Within GGA-PBEsol, Sc2GaN3 (space group I4/mmm) is found to have a computed E_g of 0.32 eV. Ba3ZnO4 (space group Cmmm) was studied in DFT-LDA, where its largest normal-mode wavenumber at the simulation cell's Brillouin-zone center equals 477.1 cm⁻¹.